crystal	symmetry	theory	calculated band gap [eV]
La2ScSn2	Immm	r²SCAN	0.00